Simulation summary

1. Rb3IBrF (C2/m): r2SCAN+rVV10 formation energy -2.14 eV/atom
2. CuCoV2O7 (P1): r2SCAN+U average atomic basin volume of copper from Bader analysis 10.5 Å3, average atomic basin volume of cobalt from Bader analysis 8.9 Å3, average atomic basin volume of vanadium from Bader analysis 7.1 Å3, average atomic basin volume of oxygen from Bader analysis 13.9 Å3
3. TiCrP (P-62m): r²SCAN site-projected magnetic moment of Ti -0.17 μB, site-projected magnetic moment of Cr 0.46 μB
4. Ba4AlNbO8 (Cmmm): r²SCAN m*h,a 0.98 m_e, effective mass of holes in the c direction 1.4 m_e, hole effective mass along b 9.6 m_e